DFT results

In in place of Si near the interface of amorphous SiO$_2$ atop amorphous InGaZnO$_4$ in model 2, interface 1, depth 0.3 Å into a-SiO$_2$, 4 oxygen neighbors by TASK (remark: one site in one model; one charge is only metastable; includes a wider rearrangement of the stack; involves a charge at which the stack's own anions bond to each other; not converged with the cell's size; the same calculation in HSE06 missed its lab check) → defect level (+1/0) above E$_V$ of a-InGaZnO$_4$ -0.93 eV